{"formula": "PbCdSTe", "sg": "R3m, #160", "xc": "GGA-PBE", "average electron effective mass [m0]": 0.19}
{"formula": "HfCl4", "sg": "P2/c", "case": "+0.5% uniaxial strain along [001]", "xc": "GLLB-SC", "average electron effective mass [m0]": 2.52}
{"formula": "NbSe₂Br₂", "sg": "C2/m, #12", "case": "ε_biax = +3.6% in the (001) plane, all other strains zero", "xc": "GGA-PBE", "average electron effective mass [m0]": 0.61}
{"formula": "matlockite (PbFCl)", "case": "biaxial ε_∥ = +3%, (001) plane", "xc": "RPBE", "average electron effective mass [m0]": 0.47}
{"formula": "Li₂GeO₃", "sg": "Cmc2₁, #36", "case": "biaxial ε_∥ = +0.5%, (010) plane", "xc": "PBE+D3(BJ)", "average electron effective mass [m0]": 0.53}
{"formula": "InScO₃", "sg": "P6₃/mmc, #194", "xc": "DFT-LDA", "average electron effective mass [m0]": 0.30}
{"formula": "ZrO2", "sg": "Pca21", "case": "+1% biaxial strain in the (100) plane", "xc": "GGA-PBEsol", "remark": "doubtful", "average electron effective mass [m0]": 1.66}
{"formula": "W₂MoS₆", "case": "freestanding sheet, both in-plane lattice constants changed by +1%", "xc": "GLLB-SC", "average electron effective mass [m0]": 0.35}
{"formula": "In₄GaAlN₆", "sg": "Cm, #8", "xc": "r2SCAN meta-GGA", "average electron effective mass [m0]": 0.11}
{"formula": "InGa₂AlAs₄", "sg": "Cm, #8", "case": "uniaxial strain ε = -1.5% along [001]", "xc": "DFT-LDA", "average electron effective mass [m0]": 0.04}
{"formula": "Ga₂Al₂P₃As", "sg": "Amm2, #38", "xc": "GGA-PBEsol", "average electron effective mass [m0]": 0.39}
{"formula": "BaPbZr₂O₆", "sg": "Cm, #8", "case": "biaxial ε_∥ = -1.5%, (100) plane", "xc": "mBJ", "average electron effective mass [m0]": 0.72}
{"formula": "CdPbTe₂", "sg": "P3m1, #156", "xc": "revPBE", "average electron effective mass [m0]": 0.22}
{"formula": "KLaHf2O6", "sg": "Amm2", "xc": "GGA-PBE", "remark": "doubtful", "average electron effective mass [m0]": 0.78}
{"formula": "SrAu2O4", "sg": "I41/a", "xc": "GGA-PBE", "average electron effective mass [m0]": 2.31}
{"formula": "YSc2In2N5", "sg": "R3m", "case": "+3% biaxial strain in the (0001) plane", "xc": "GGA-PBEsol", "average electron effective mass [m0]": 0.61}
{"formula": "SnGe3O8", "sg": "Immm", "case": "+1.2% uniaxial strain along [010]", "xc": "GGA-PBEsol", "average electron effective mass [m0]": 0.21}
{"formula": "Mg₃Hg₃Se₅S", "sg": "Cm, #8", "case": "ε_biax = +1.5% in the (001) plane, all other strains zero", "xc": "GGA-PBE", "remark": "doubtful: the gap is so narrow that the bands may be inverted", "average electron effective mass [m0]": 0.04}
{"formula": "Mg₃ZnTe₄", "sg": "P-43m, #215", "case": "biaxial ε_∥ = -1%, (111) plane", "xc": "GGA-PBE", "average electron effective mass [m0]": 0.16}
{"formula": "CdInScO4", "sg": "R3m", "xc": "GGA-PBEsol", "average electron effective mass [m0]": 0.24}
{"formula": "Ca₂PCl", "sg": "P3m1, #156", "xc": "DFT-LDA", "remark": "doubtful", "average electron effective mass [m0]": 0.70}
{"formula": "In2Ga4P5As", "sg": "Cm", "xc": "GGA-PBEsol", "average electron effective mass [m0]": 0.10}
{"formula": "SnSe", "case": "freestanding sheet", "xc": "GGA-PBE", "remark": "doubtful: the cell's symmetry or starting geometry may have kept it from a lower structure", "average electron effective mass [m0]": 0.10}
{"formula": "MgZn4O5", "sg": "R-3m", "xc": "GGA-PBE", "average electron effective mass [m0]": 0.20}